rev-vdW-DF2 gives the reaction Ir(Me-amd)(CO)2* + O* → Ir(CH3NC(CH3)NCH2)(CO)2* + OH* on Ir(111) (Me-amd: N,N'-dimethylacetamidinate) (remark: this method missed its lab check) an activation barrier with respect to the separately adsorbed reactants of 1.26 eV.

B2GP-PLYP-D3(BJ)//ωB97X-D3(BJ) predicts that the gas-phase dissociation W(NtBu)2(NMe2)2 → W(NtBu)2(NMe2) + NMe2 (remark: not checked against measurements) has a bond dissociation energy at 0 K of 3.88 eV.

RPBE//r2SCAN+rVV10 predicts that the reaction Ru(dmbd)(CO)3 → Ru(dmbd)(CO)2* + CO* (Ru(dmbd)(CO)3 = tricarbonyl(2,3-dimethylbutadiene)ruthenium) on 0.50 ML O/Mo(110) in the (2×1) phase (3-fold hollow sites) (1.12 nm² supercell) (remark: r2SCAN+rVV10 missed its lab check on barriers; includes a rearrangement of the surface) has a reaction barrier from the adsorbed state of 0.21 eV.

HSE06-D3(BJ)//r2SCAN+rVV10 predicts that the reaction C11H19O2* + H* → Hthd at a full inhibitor layer of 2,2,6,6-tetramethyl-3,5-heptanedione (enol) (bound by Hthd + OH* → C11H19O2* + H2O; 1.7 per nm²) on amorphous HfO2 with 6.7 OH per nm² (1.19 nm² cell) (remark: r2SCAN+rVV10 missed its lab check on layers' densities and losses; one patch of a glass that a learned potential made) has an activation barrier of 1.32 eV, an energy change of reaction, with the products still adsorbed of 1.07 eV, a ΔEr (gaseous product desorbed) of 1.99 eV and a by-product desorption energy of 0.92 eV.

ωB97M-V//ωB97X-D3(BJ) predicts that the gas-phase dissociation Se(NH2)(OiPr)⁺ → Se(NH2) + OiPr⁺ (rearranged) (remark: not checked against measurements; the ion is at best metastable) has a reaction energy for dissociation at 0 K of -0.12 eV.

rev-vdW-DF2 gives an isolated Ir adatom on the clean, W-terminated WC(0001) surface (remark: the same calculation in r2SCAN+rVV10 missed its lab check on barriers) an adatom migration barrier for hopping in the most favourable direction of 0.817 eV.

DFT-PBEsol gives polar orthorhombic (Pca21) Hf0.5Zr0.5O2 with Ba on 3.12% of the cation sites and compensating vacancies on 1.56% of the O sites ((111) layer strained biaxially by +1%, random alloy modelled by a single Zr16Hf15BaO63 SQS, no domain walls, long axis as 1 and polarization direction as 3, fluorite taken as the nonpolar reference) (remark: not checked against measurements) an elastic stiffness constant C44 of 80 GPa, an elastic stiffness constant C55 of 74 GPa and an elastic stiffness constant C66 of 106 GPa.

optB88-vdW//r2SCAN+rVV10 predicts that (cyclopentadienyl)tris(dimethylamido)hafnium adsorbed on a full inhibitor layer of benzotriazole (bound by benzotriazole + OH* → C6H4N3* + H2O; 2.1 per nm²), less one molecule per cell, on amorphous SiO2 with 4.1 OH per nm² (1.45 nm² cell) (remark: not checked against measurements; one patch of a glass that a learned potential made; the reference layer relaxed to a lower form; the slab has a lower form) has an adsorption energy for molecular (undissociated) adsorption, negative if favourable of -1.25 eV.

r2SCAN+rVV10 predicts that monoclinic (P21/c) ZrO2 with Si on 6.25% of the cation sites and Ce on 6.25% of the cation sites (stress-free, one quasi-random Zr28Si2Ce2O64 cell) (remark: the monoclinic phase is strongly distorted) has an average transverse effective charge Z*T of Si of 3.91 e, an average transverse effective charge Z*T of Zr of 5.28 e, an average transverse effective charge Z*T of Ce of 5.51 e and an average transverse effective charge Z*T of O of -2.60 e.

r2SCAN+rVV10 predicts that the reaction NH3(g) → NH2* + H* (dissociative adsorption; NH2 goes to the Ga atom and H to the N atom) at two bonded surface atoms (bare Ga and bare N) on clean GaN:In (10-10) (one In on the closest like outermost-layer site not bonded to the site of interest) (1.32 nm² surface cell) (remark: not checked against measurements; the adsorbed state is at another site) has a reactant adsorption energy (negative if bound) of -1.69 eV.

RPBE//r2SCAN+rVV10 gives NH3 adsorbed on a full inhibitor layer of aniline (bound by aniline → C6H6N* + ½ H2; 5.4 per nm²) on pristine Cu(111) (1.48 nm² supercell) (remark: r2SCAN+rVV10 missed its lab check on layers' densities and losses; the reference surface relaxed to a lower form) an adsorption energy for molecular (undissociated) adsorption, negative if favourable of 0.88 eV.

LAK on r2SCAN geometries predicts that an O atom (bonded to 3 In at 2.06 to 2.11 Å) (the higher in coupling of 2 such) in amorphous In-Ga oxide (In:Ga = 3:1) (defect-free, quenched sample 2) (remark: such values missed their lab check; a learned potential made the glass) has a ¹⁷O quadrupolar coupling constant C_Q of 5.14 MHz.

CCSD(T)//ωB97X-D3(BJ) predicts that ZrF4 + SiCl2 → Zr(SiCl2F)F3 (insertion, gas phase) (remark: the same calculation in ωB97M-V missed its lab check on transition metals' reaction enthalpies) has a molar reaction enthalpy ΔrH at T = 298 K of -58.7 kJ/mol.

HSE06 on r2SCAN geometries predicts that a Ga atom (bonded to 5 O; to 6 O without the defect; 2.32 Å from the defect) at an O vacancy (charge +2; the missing O was bonded to 2 In and 2 Ga; nearest metals In at 2.2 Å, Ga at 2.2 Å, Ga at 2.3 Å, In at 2.4 Å and In at 3.0 Å) in amorphous In-Ga-Zn-O (In:Ga:Zn = 3:2:1) (remark: such values missed their lab check; a learned potential made the glass; includes a lasting rearrangement of the glass) has a C_Q(⁷¹Ga) of -3.9 MHz.

RPBE//rev-vdW-DF2 gives the surface dissociation step Al(CH3)ClF* + * → Al(CH3)Cl* + F* on Al/Ir-terminated IrAl(110) (remark: this method puts whole depositions too far uphill) a reaction energy for separately adsorbed reactants and products of 0.64 eV.

DFT (LDA) predicts that calcium- and tantalum-codoped wurtzite AlN, with 25% and 12.5% of cation sites occupied, respectively (stress-free, one Al30Ca12Ta6N48 SQS, most favourable unconstrained ferroelectric reversal path identified in a cell of 48 f.u.) (remark: not checked against measurements) has a switching barrier Eb of 53.7 meV per formula unit.